cubic yttria, (Si_Y + V_O) complex, charge 0, spin 1/2, on the Y site with 6 O at a mean 2.28 Å, about C1 symmetry, nucleus: Y with 5 O at 2.17 to 2.33 Å, 3.95 Å from the atom with the most spin | DD-PBE0 on HSE06 geometries (remark: this charge is never the stable one) | atomic spin population (Voronoi partitioning) 0.075 electrons
heavily doped GaP (F-43m) with 3.12% substitution of P by Ge ([Ge] = 7.7×10²⁰ cm⁻³), periodic array of neutral dopants, at the undoped r2SCAN lattice, no spin-orbit coupling | HSE06 on r²SCAN geometries (remark: not checked against measurements) | rigid-band E_V − E_F of the undoped host at the same hole density 0.219 eV | g(E_F) of the undoped host in the rigid-band model at equal hole concentration 5.4e+21 per eV per cm³
BN in F-43m, Be on B's site next to C on N's site, charge -1, spin 1/2, about C3v symmetry, nucleus: N with 3 B at 1.53 Å and 1 Be at 1.63 Å, 2.76 Å from the atom with the most spin, mean of 3 alike | DD-PBE0 on HSE06 geometries | isotropic part of the nitrogen-14 hyperfine tensor 3.73 MHz | axial part b of the ¹⁴N hyperfine interaction (A∥ = a_iso + 2b) 1.55 MHz | ¹⁴N nuclear quadrupole coupling constant -1.99 MHz | atomic spin population (Voronoi partitioning) 0.022 electrons
m-hafnia, (Al_Hf + Liᵢ) complex, charge +1, spin 1/2, about C1 symmetry, nucleus: Li with 5 O at 1.88 to 2.08 Å, 1 Al at 2.41 Å and 2 Hf at 2.76 to 2.84 Å, part of the defect, 1.92 Å from the atom with the most spin | DD-PBE0 on HSE06 geometries | ⁷Li isotropic hyperfine coupling constant -2.38 MHz | axial component b of the ⁷Li hyperfine tensor (A∥ = A_iso + 2b) 1.97 MHz | C_Q(⁷Li) 0.16 MHz | atomic spin population (Voronoi partitioning) -0.004 electrons
Ge(100)-(2×1), with one H on each dimer atom, reaction Ge-H* + BCl3 → Ge-Cl* + BHCl2 (ligand's swap with surface hydrogen), 1.28 nm² cell | r²SCAN+rVV10 | R(Ge-Cl) in the transition-state geometry, new bond 2.80 Å | R(B-H) in the transition-state geometry, new bond 1.26 Å | d(Ge–H) at the TS (bond cleaved) 1.87 Å | d(B–Cl) at the TS (bond cleaved) 1.89 Å | lower bound on the magnitude of the imaginary frequency at the transition state 141 cm^-1
extra rhodium atom in amorphous SiO₂ with an OH content of one group per six Si atoms, charge +2, Fermi level at mid-gap, mean over cells' lowest sites | HSE06 on r²SCAN geometries (remark: not checked against measurements; the glass is a bond-switching model) | E_sol vs. isolated Rh atom -0.19 eV
TiSi₂ (titanium disilicide) in Cmcm, orthorhombic, bound Br–vacancy pair, with the vacancy on the Ti site, | PBEsol on rescaled r²SCAN geometries (remark: not checked against measurements; the lowest interstitial has a host atom off its site, which may take a high barrier to reach) | base-10 logarithm of the number of vacancies per host atom needed to bind half of the bromine atoms at 100 °C -47.9 | base-10 logarithm of the number of vacancies per host atom needed to bind half of the bromine atoms at 400 °C -26.6 | base-10 logarithm of the number of vacancies per host atom needed to bind half of the bromine atoms at 800 °C -16.8
bixbyite indium(III) oxide, Rh_In center, on the In site with 6 O neighbours at a mean 2.18 Å, net spin 2 μB at charge +2 and 1 μB at charge +1 | DD-r²SCAN (remark: the host also self-traps holes; such values missed their lab check) | vertical PL energy, valence band hole captured by the defect at q = +1 0.11 eV | E_opt (vertical), hole photoionization to the valence band from charge +2 1.74 eV
N₃Nb₄ in I4/mmm, tetragonal, bound O–vacancy pair, with the vacancy on the N site,, the lowest of the inequivalent N sites, O next to 6 Nb, including the vacancy's formation, O taken from O2 gas, removed N referred to the pure element | PBEsol on rescaled r²SCAN geometries (remark: not checked against measurements) | dissolution energy neglecting zero-point vibrations -1.25 eV | solution energy including r2SCAN zero-point energy -1.22 eV
perovskite SrZrO3 with 2 Y for Zr and 1 O vacancy in 8 formula units, lowest arrangement found, stress-free, space group Pm, pseudocubic axes a ≤ b ≤ c | DFT (PBEsol) (remark: the same calculation in r2SCAN+rVV10 missed its lab check; the cell is polar, so this may be a frozen ferroelectric's response) | soft-mode wavenumber along a 61 cm^-1 | soft-mode frequency along the b axis 209 cm^-1 | wavenumber of the soft transverse optical phonon polarised along c 64 cm^-1 | fraction of the a-axis ionic permittivity due to the soft mode 0.21 | soft-mode dielectric strength normalised to the sum over all polar phonons (E ∥ b) 0.22 | proportion of the ionic dielectric response along c arising from the soft phonon 0.14
reaction TaBr* → Ta* + Br* on Al-terminated Al₃Ta(110) precovered with 9.3 C per nm², 1.4 nm² cell | RPBE//rev-vdW-DF2 (remark: the layer has a lower arrangement that the search missed; the surface itself rearranges; the search may have missed a lower arrangement of the layer; may include a further rebuilding of the surface) | change in apparent activation energy relative to the clean surface, both measured from the gas phase -2.32 eV
gas-phase dissociative electron attachment e⁻ + CrO2(OEt)2 → CrO2(OEt)⁻ + OEt | B2GP-PLYP-D3(BJ)//ωB97X-D3(BJ) (remark: not checked against measurements; the double hybrid and the other functionals disagree; a structure keeps a stray imaginary mode) | thermochemical onset at 0 K 2.24 eV
(2×2)-O/Ru(0001) (0.25 ML, hcp hollow), C atom (in C2H5Zn; bonded to 3 H and C) of reacted ZnEt2 (split into C2H5Zn (on Ru) and C2H5 (on Ru)), coverage 0.57 per nm² | r²SCAN on r²SCAN+rVV10 geometries (remark: other products may be lower) | C Bader charge (ground state) 0.01 e | atoms-in-molecules (AIM) charge on C with the core vacancy present and its charge counted -1.08 e | ΔN_Bader of the adsorbate (core-hole state minus ground state, overestimates charge transfer) 0.42
a-InGaZnO (In:Ga:Zn = 10:1:1), In atom (bonded to 6 O at 2.12 to 2.23 Å), defect-free, quenched sample 5 | HSE06 on r²SCAN geometries (remark: such values missed their lab check, which had only other elements; a learned potential made the glass) | quadrupole coupling constant C_Q of ¹¹⁵In 115 MHz
ordered Hf₀.₅Zr₀.₅O₂ in P2₁, monoclinic, Sr_Zr center, an ordered alloy | HSE06 hybrid DFT | lower end of the stable charge-state range -2 e
α-aluminum oxide in R3̄c, rhombohedral, Os_Al center, in its lowest form at each charge | DD-r²SCAN (remark: the supercell may bias an open shell's anisotropy; not checked against measurements) | minimum principal component of the elastic dipole tensor, charge state +1, Fermi level at the valence band maximum (positive for expansion) 8.4 eV | median eigenvalue of P_ij for q = +1 and E_F = E_v (positive = lattice expansion) 11.1 eV | largest elastic dipole eigenvalue at charge +1, Fermi energy at the valence-band maximum (positive if the lattice expands) 17.5 eV